Calculated properties

Formula; Theory; Result
cubic RbHgF₃(110) covered by cubic RbAu(110); r²SCAN+rVV10; "work of separation 1.70 J/m²; shortest distance across 2.59 Å; interface dipole -2.07 eV"
orthorhombic CuTe(001) covered by tetragonal HfH₂(101); r²SCAN+rVV10; "work of separation 0.86 J/m²; shortest distance across 2.53 Å; contact potential -0.93 eV"